DFT results

We ran GGA-PBEsol on hexagonal C3Mo2Ta in P63/mmc, no. 194 and found that its mass density is 10.78 g/cm³, its energy above the lowest-energy combination of other phases is 126 meV per atom and its density of states at the Fermi energy is 0.26 per eV per atom. We ran r²SCAN+D4 on rhombohedral Bi2Br2Sc3 in R-3m, no. 166 and found that its K_0 is 30 GPa. When interstitial H in wurtzite-derived Mg2SbN3 in Cmc21 is calculated with r²SCAN, the interstitial hydrogen binding energy is -1.43 eV, the ΔV on adding one H atom is 8.0 Å³ and the total magnetic moment of the cell with one extra H atom relative to the pristine cell is 0.00 Bohr magnetons. We ran HSE on BiScO3 in C2/c and found that its calculated smallest valence-to-conduction band separation at the same k-point is 4.05 eV. We ran GGA-PBEsol on the (001) face of orthorhombic N3TaTi in Cmcm, no. 63 and found that its E_vac − E_F is 3.9 eV. We ran r²SCAN on TiNiPd2 in P63/mmc and found that its formation energy is -0.6 eV atom⁻¹. We ran r²SCAN on Gd6Y6Al16Si3O48 in R3 and found that its cell volume per atom is 11 Å3/atom. When the (110) face of tetragonal AsIn4P3 in I-42m, no. 121 is calculated with r²SCAN+rVV10, the surface energy σ is 0.8 J m-2.